{"compound": "shandite-type Co3Sn2S2", "method": "r²SCAN", "remark": "metallic, and in good metals electrons carry most of the heat", "bulk over shear modulus": 1.78, "longitudinal sound speed [km/s]": 5.18, "transverse sound speed [km/s]": 2.94, "mean sound speed [km/s]": 3.26, "Debye temperature [K]": 390, "minimum lattice thermal conductivity [W/(m K)]": 0.99}
{"compound": "K-Au-Sn compound K3AuSn4", "space_group": "Pmmn, no. 59", "method": "r²SCAN", "energy above hull [meV/atom]": 0.0, "cohesive energy [eV/atom]": 2.76, "density [g/cm³]": 4.51, "formation energy with spin-orbit coupling [eV/atom]": -0.387}
{"compound": "niobium ruthenium silicide (Nb5Ru4Si4)", "space_group": "I4/m, no. 87", "method": "r²SCAN", "absorption of a small sphere in water (400 to 700 nm) [μm²/μm³]": 11, "absorption of a small sphere in water (700 to 1350 nm) [μm²/μm³]": 3.7}
{"compound": "Ca-Y-Cu compound CaY2Cu2", "space_group": "P4/mbm, no. 127", "method": "r²SCAN", "width of hyperbolic range [eV]": 0.00, "mean interband ε2 from 800 to 2500 nm": 42}